Task: estimate the vdW-DF2 result for indium phosphide(1 1 0) surface (8.3 Å thick film).
Answer: E_vac − E_VBM 5.41 eV
Measurements on it find an ionisation energy of 5.77 eV (single crystal, (110) face, 1x1 surface).